First-principles data

## Ag-Al compound Ag3Al5 [Pmmm]
vdW-DF3-opt2 results
density of states within about 0.2 eV of the Fermi level: 0.354 states/eV per atom

## Cr-Ir compound CrIr3 [Pm-3m]
WC results
density of states within about 0.2 eV of the Fermi level: 0.719 states/eV per atom
mean Fermi velocity: 5.591 10⁵ m/s
spin polarisation near the Fermi level: 40.79 %
largest spin moment on one atom: 1.546 μB

## yttrium manganese nickel germanide (YMnNiGe2) [I-4m2]
PBEsol+SOC results
density of states within about 0.2 eV of the Fermi level: 0.836 states/eV per atom
largest spin moment on one atom: 2.773 μB
largest orbital moment on one atom, in size: 0.007 μB

## W-Rh-Al compound WRh2Al [P4/mmm], +1% biaxial strain parallel to (100)
r2SCAN meta-GGA results
density of states within about 0.2 eV of the Fermi level: 0.288 states/eV per atom
mean Fermi velocity: 6.443 10⁵ m/s
energy relative to the unstrained cell: 4.595 meV/atom
mean in-plane stress, positive in tension: 5.186 GPa

## Ni-Cu compound Ni2Cu [P-3m1]
AM05 results
density of states within about 0.2 eV of the Fermi level: 1.375 states/eV per atom
mean Fermi velocity: 2.431 10⁵ m/s
spin polarisation near the Fermi level: -66.57 %
largest spin moment on one atom: 0.431 μB

## InB4N2As3 [R3m], in the InB4N2P3 lattice
optB88-vdW results
density of states within about 0.2 eV of the Fermi level: 0.129 states/eV per atom

## magnesium scandium silicide (MgScSi6) [P4/mmm]
LAK results
density of states within about 0.2 eV of the Fermi level: 0.332 states/eV per atom

## Ta-W compound TaW7 [P4/mmm], +2% biaxial strain parallel to (100)
LAK results
density of states within about 0.2 eV of the Fermi level: 0.311 states/eV per atom

## titanium tin selenide (TiSn2Se6) [R-3], in the TiSn2S6 lattice
rev-vdW-DF2 results
density of states within about 0.2 eV of the Fermi level: 0.446 states/eV per atom

## Ti-Au-Zn compound TiAu2Zn [P4/mmm]
DFT (PBEsol) results
density of states within about 0.2 eV of the Fermi level: 0.709 states/eV per atom
mean Fermi velocity: 4.784 10⁵ m/s
spin polarisation near the Fermi level: 6.74 %
shear modulus (Hill average): 40.37 GPa
Young's modulus (Hill average): 110.6 GPa
elastic constant C11: 155.1 GPa

## Cr2NiPt5 [I4/mmm]
r2SCAN+rVV10 results
density of states within about 0.2 eV of the Fermi level: 0.896 states/eV per atom
spin polarisation near the Fermi level: 32.34 %
largest spin moment on one atom: 3.094 μB

## Rh-Co-Pt-Al compound Rh2Co2PtAl5 [C2/m]
DFT (PBEsol) results
density of states within about 0.2 eV of the Fermi level: 0.374 states/eV per atom

## Nb-Mo-Ag-Al compound NbMoAgAl5 [Pmm2]
AM05 results
density of states within about 0.2 eV of the Fermi level: 0.340 states/eV per atom

## HfZr3Ni2Ge2Si2 [Cm]
DFT-LDA results
remark: doubtful: the average over energy may be far from the value at the Fermi level itself, and can even change the other way
density of states within about 0.2 eV of the Fermi level: 0.582 states/eV per atom

## vanadium nickel germanide (VNiGe) [P-6m2]
HSE06 hybrid DFT results
density of states within about 0.2 eV of the Fermi level: 0.524 states/eV per atom
mean Fermi velocity: 4.357 10⁵ m/s

## Mn-Pt-Cu compound MnPtCu2 [P4/mmm], 2.5 GPa
LDA+SOC results
density of states within about 0.2 eV of the Fermi level: 0.520 states/eV per atom
largest spin moment on one atom: 3.654 μB
largest orbital moment on one atom, in size: 0.047 μB

## H2V2O5 [C2/m], +1.2% biaxial strain parallel to (001)
DFT (PBEsol) results
density of states within about 0.2 eV of the Fermi level: 0.308 states/eV per atom
spin polarisation near the Fermi level: 97.27 %
largest spin moment on one atom: 1.004 μB
energy relative to the unstrained cell: 2.039 meV/atom
mean in-plane stress, positive in tension: 3.486 GPa

## Ti2Fe2RhPtAl2 [P-4m2]
r2SCAN meta-GGA results
remark: doubtful
density of states within about 0.2 eV of the Fermi level: 0.318 states/eV per atom
spin polarisation near the Fermi level: 98.29 %
largest spin moment on one atom: 1.143 μB

## Li2CaAsP [I4mm]
SCAN+rVV10 results
density of states within about 0.2 eV of the Fermi level: 0.079 states/eV per atom

## niobium aluminum fluoride (NbAlF5) [Immm], in the VAlF5 lattice
r2SCAN meta-GGA results
remark: doubtful: a missing or small moment may come from starting with too little spin, or none
density of states within about 0.2 eV of the Fermi level: 1.364 states/eV per atom

## GeSb2Te4 [R-3m]
DFT (PBEsol) results
density of states within about 0.2 eV of the Fermi level: 0.329 states/eV per atom

## Ta-Zr-Al compound TaZrAl4 [F-43m], in the HfZrAl4 lattice
MGGAC results
density of states within about 0.2 eV of the Fermi level: 0.441 states/eV per atom

## Co4Ga3Al [R-3m]
HSEsol results
density of states within about 0.2 eV of the Fermi level: 0.245 states/eV per atom

## SnIrF6 [R-3], on the lattice of PbIrF6
DFT-LDA results
density of states within about 0.2 eV of the Fermi level: 0.627 states/eV per atom
spin polarisation near the Fermi level: -0.38 %
largest spin moment on one atom: 0.070 μB

## Mn-Fe-Co-Pd compound MnFe4Co2Pd [I4/mmm]
r2SCAN meta-GGA results
density of states within about 0.2 eV of the Fermi level: 0.636 states/eV per atom
spin polarisation near the Fermi level: -54.23 %
largest spin moment on one atom: 3.243 μB

## Ce2N2Cl5 [Cmmm], at 3 GPa
optB88-vdW results
remark: doubtful: the run may have ended in a false, metastable or unconverged electronic or spin state
density of states within about 0.2 eV of the Fermi level: 1.746 states/eV per atom

## GeC [P-4m2], in the SiC lattice
LDA+SOC results
density of states within about 0.2 eV of the Fermi level: 0.300 states/eV per atom

## Co-Ni compound Co3Ni [P-6m2], +0.5% biaxial strain parallel to (0001)
rSCAN results
density of states within about 0.2 eV of the Fermi level: 0.770 states/eV per atom
mean Fermi velocity: 3.680 10⁵ m/s
spin polarisation near the Fermi level: -67.07 %
largest spin moment on one atom: 1.812 μB
energy relative to the unstrained cell: 0.813 meV/atom
mean in-plane stress, positive in tension: 2.353 GPa

## titanium iron sulfide (Ti3FeS6) [R-3]
GFN1-xTB (tight binding) results
remark: doubtful: it relaxed to a cell whose proportions differ from the given one's by over 8%
density of states within about 0.2 eV of the Fermi level: 2.236 states/eV per atom

## Co-Rh-Al compound CoRhAl5 [R3m]
DFT (PBEsol) results
density of states within about 0.2 eV of the Fermi level: 0.489 states/eV per atom
spin polarisation near the Fermi level: -10.44 %
largest spin moment on one atom: 0.528 μB

## Ru-Bi compound RuBi2 [C2/m]
SCAN results
density of states within about 0.2 eV of the Fermi level: 0.586 states/eV per atom

## Pd-Cd compound Pd2Cd [C2/m], in the Pd2In lattice
optB86b-vdW results
density of states within about 0.2 eV of the Fermi level: 0.449 states/eV per atom